Simulation summary

ZnCu₄Hf (F-43m, cubic) by revTPSS -> formation energy -0.2 eV/atom
FePtSi2 (P4/mmm) by MACE-MPA-0 (machine-learned potential) -> formation energy -0.2 eV/atom
Zn₃Cu₂Ca (P6/mmm, hexagonal) by GAM -> formation energy 0.0 eV/atom
GaHg₂CuSe₄ (I-4, tetragonal) by r2SCAN+rVV10+SOC -> formation energy -0.4 eV/atom